{"compound": "cooperite (platinum(II) sulfide)", "system": "molybdenum dopant on a platinum site, x_Mo = 5%", "method": "WC", "remark": "doubtful: the moment doesn't fit the electron count, so bands are partly filled on this k-mesh", "calculated gap between the highest occupied and lowest unoccupied levels [eV]": 0.000}
{"compound": "CoFrF₃", "space_group": "P6₃/mmc", "method": "HSE06 hybrid DFT", "calculated max. energy gap near EF [eV]": 3.764, "calculated gap between the highest occupied and lowest unoccupied levels [eV]": 3.764, "largest single-site spin moment (m_max) [Bohr magnetons]": 2.716}